Calculated properties

At the r2SCAN level, BCuSSe (#24) (at a temperature of 300 K) shows a lattice thermal conductivity (κl) along [100] of 6.2 W/m·K, a lattice contribution to the b-axis thermal conductivity of 6.5 W/m·K and a lattice thermal conductivity along [001] of 8.0 W/m·K.
At the r2SCAN level, AsCuGeTe (#160) shows a Drude plasma energy of 2.6 eV, a root-mean-square Fermi velocity of 0.51 ×10⁶ m/s, a ħω_ln of 11 meV, an Allen–Dynes root-mean-square phonon frequency ω2 of 16 meV, an electron-phonon coupling constant λ times mean square phonon energy of 72 meV² and a phonon energy at which the cumulative electron-phonon coupling λ(ω) reaches half its total of 10 meV.
At the r2SCAN level, CrP₂ (#12) shows a room-temperature resistivity of 46.0 uOhm cm.
At the HSE06 + spin-orbit coupling level, CdHgTe₂ (#8) shows an undoped Seebeck coefficient at 300 K of -637 μV K⁻¹, an undoped Seebeck coefficient at 600 K of -320 μV K⁻¹ and an undoped Seebeck coefficient at 900 K of -214 μV K⁻¹.
According to r²SCAN + spin-orbit coupling, HgCdTeSe (R3m) (remark: The undoped crystal's own electrons and holes change the coefficient by 10 μV/K or more up to 10¹⁹ per cm³ at 300 K, up to 10¹⁹ at 600 K and up to 10²⁰ at 900 K, and the second set's often at heavier doping and lower temperature too. Those values, of which some even have their sign reversed, hang on the overlap, and on giving electrons and holes the same relaxation time. r2SCAN can close a real gap. HSE06 gives these bands a gap of 0.10 eV) has an a-axis electrical conductivity per relaxation time σ/τ of the undoped material at 300 K of 0.78 ×10¹⁸ per Ω m s, an a-axis electrical conductivity per relaxation time σ/τ of the undoped material at 600 K of 1.9 ×10¹⁸ per Ω m s, an a-axis electrical conductivity per relaxation time σ/τ of the undoped material at 900 K of 3.3 ×10¹⁸ per Ω m s, an intrinsic electrical conductivity in the c direction divided by the relaxation time at 300 K of 0.32 ×10¹⁸ per Ω m s, an intrinsic electrical conductivity in the c direction divided by the relaxation time at 600 K of 0.99 ×10¹⁸ per Ω m s and an intrinsic electrical conductivity in the c direction divided by the relaxation time at 900 K of 1.9 ×10¹⁸ per Ω m s.
According to r2SCAN, ZrCuSiAs-type AsLaOZn (#129) has a vibrational Helmholtz free energy at 50 K of 36 meV per atom, a vibrational Helmholtz free energy at 100 K of 32 meV per atom, a vibrational Helmholtz free energy at 200 K of 13 meV per atom, a vibrational Helmholtz free energy at 298 K of -15 meV per atom, a vibrational Helmholtz free energy at 600 K of -145 meV per atom and a vibrational Helmholtz free energy at 1000 K of -375 meV per atom.
At the r²SCAN+rVV10 and r²SCAN level, BaCaMgPSb (#36) shows a stiffness matrix element C11 of 90.4 GPa, a stiffness matrix element C12 of 33.9 GPa, a stiffness matrix element C13 of 28.4 GPa, a stiffness matrix element C22 of 61.1 GPa, a stiffness matrix element C23 of 26.5 GPa and a stiffness matrix element C33 of 55.1 GPa.
According to r2SCAN, Mg₃O₆Te (#146) has a largest thickness-shear coupling k² of 1.4 %, a highest e31,f under substrate clamping of 0.35 C m⁻² and a largest energy harvesting figure of merit e31,f²/ε of 1.6 GPa.